{"compound": "monoclinic WOBr3", "space_group": "C2/m", "system": "+2% uniaxial deformation along [100]", "method": "r2SCAN+rVV10", "lowest ω_opt(Γ) (< 0 if imaginary) [cm^-1]": 32.24}
{"compound": "monoclinic Al2ZnCu2Se5", "space_group": "Cm", "method": "r2SCAN+SOC", "theoretical minimum direct band gap [eV]": 0.936}
{"compound": "Ta2AuMg", "space_group": "P4/mmm", "method": "HSE06 hybrid DFT", "volume per atom [Å3/atom]": 18.0}
{"compound": "Hf2S3Te", "space_group": "Pm", "method": "r2SCAN+D3(BJ)", "lowest ω_opt(Γ) (< 0 if imaginary) [cm^-1]": 61.36}
{"compound": "trigonal MgBaO2", "space_group": "P3121", "method": "r2SCAN+D3(BJ)-ATM", "ΔEf [eV atom⁻¹]": -2.85}
{"compound": "monoclinic CaCu2SiS3Se", "space_group": "Cm", "method": "HSE06 hybrid DFT", "theoretical minimum direct band gap [eV]": 2.978}
{"compound": "La2PtCu", "space_group": "Amm2", "system": "-1.2% biaxial strain in the (100) plane", "method": "DFT (PBEsol)", "remark": "without LO-TO splitting", "top zone-centre optical mode [cm^-1]": 138}
{"compound": "tetragonal ZnRuTi2", "space_group": "P4/mmm", "method": "HSE06 hybrid DFT", "volume per atom [Å3/atom]": 14.8}
{"compound": "orthorhombic Ta2WNbSi4", "space_group": "Pmm2", "method": "DFT (PBEsol)", "remark": "doubtful: it relaxed to a cell whose proportions differ from the given one's by over 8%", "ΔEf [eV atom⁻¹]": -0.30}
{"compound": "trigonal GaIn2Te3", "space_group": "P-3m1", "system": "(0001)-plane biaxial strain: -2%", "method": "HSE06 hybrid DFT", "density of states within about 0.2 eV of the Fermi energy [states/eV per atom]": 0.404}
{"compound": "tetragonal CuCo2Ti3", "space_group": "P4/mmm", "system": "+3% biaxial strain in (001), no Poisson relaxation", "method": "EAM (force field)", "ΔE vs. the undeformed cell [meV atom⁻¹]": 18.69, "average in-plane stress (tensile positive) [GPa]": 6.539}
{"compound": "TiSn3Se8", "space_group": "P2/m", "method": "r2SCAN+D3(BJ)", "a [Å]": 6.586, "b-axis length [Å]": 3.761, "c-axis lattice parameter [Å]": 12.25, "ρ [g/cm³]": 5.670, "nearest-neighbor distance averaged over all atoms [Å]": 2.654, "conventional-cell β [deg]": 90.55}